compound & system & functional & remark & result \\
\hline
amorphous GeSe$_{2}$ network & reaction Se-Se + HBr → Se-Br + H-Se of one molecule with one Se-Se bond, at one 2.36 Å bond picked as typical, with the attacked Se bonded to 1 Ge and 1 Se, and the leaving Se to 1 Se and 1 Ge at an angle of 101° to the bond & r2SCAN+rVV10 & a learned potential made the glass; other bonds change too & ZPE(TS) − ZPE(free gas) − ZPE(empty glass) 0.02 eV \\
SiOCN (amorphous, 11 at% H, model formula Si$_{40}$O$_{40}$N$_{18}$C$_{10}$H$_{14}$) & reaction Si-N + CH3OH → Si-OCH3 + H-N of one molecule with one Si-N bond, N bound to 3 Si is displaced from Si with 2 O and 2 N ligands, at a single representative 1.72 Å bond forming Si–N–Si angles of 122° and 127° & r2SCAN+rVV10 & the glass is a bond-switching model; other bonds change too; the attacked bond doesn't fully break & ZPE(TS) − ZPE(free gas) − ZPE(empty glass) -0.01 eV; ΔZPE of reaction (vs. free molecule + bare glass) 0.13 eV \\
amorphous Si$_{2}$N$_{2}$O network & reaction Si-N + H2S → Si-SH + H-N of one molecule with one Si-N bond, N bound to 3 Si is displaced from Si with 1 O and 3 N ligands, at a single representative 1.73 Å bond forming Si–N–Si angles of 108° and 111° & r2SCAN+rVV10 & a learned potential made the glass; the attacked bond doesn't fully break & ZPE(TS) − ZPE(free gas) − ZPE(empty glass) 0.05 eV; ΔZPE of reaction (vs. free molecule + bare glass) 0.18 eV \\
CH$_{2}$-bridged OSG (SiCOH) with CH$_{2}$ at 25% of the bridging sites (modeled as Si$_{32}$C$_{16}$O$_{48}$H$_{32}$) & reaction Si-O + CH3OH → Si-OCH3 + H-O of one molecule with one Si-O bond, attack on Si bonded to 3 O and 1 C, cleaving one typical 1.62 Å bond to O that bridges 2 Si at 143° & r2SCAN+rVV10 & the glass is a bond-switching model; rough, as the saddle's unstable mode wasn't resolved; a higher saddle may lie on the way & ZPE(TS) − ZPE(free gas) − ZPE(empty glass) 0.05 eV \\